Calculated properties

Cu3HgMnSbO6 (space group C2), start: r²SCAN+U; DFT (r2SCAN+U); Eg (r2SCAN+U starting point of G0W0): 0.34 eV
Sc3BSe6 (space group P-6m2); r2SCAN+rVV10; formation enthalpy: -1.25 eV/atom
FeMnBiSrO6 (space group R3); r2SCAN+U; G-modulus: 83 GPa; Young's modulus: 212 GPa
barium vanadium oxide Ba3VO5 (space group I4/mcm); r2SCAN+U; bulk modulus B: 77 GPa
yttrium silicide Y3Si (space group Cmcm); r²SCAN; density ρ: 4.33 g/cm3; E_coh: 4.75 eV/atom; D(EF): 0.57 per eV per atom
cubic Hf3N4 (space group I-43d), (100) surface; r²SCAN (remark: may be polar); specific surface energy: 2.14 J m-2
vanadium tungsten silicide VWSi2 (space group P2/m); r²SCAN; formation enthalpy: -0.38 eV/atom
silver phosphide Ag4P3 (space group P-1), spin-restricted; r2SCAN+rVV10; density ρ: 6.86 g/cm3; E_coh: 3.32 eV/atom; D(EF): 0.139 per eV per atom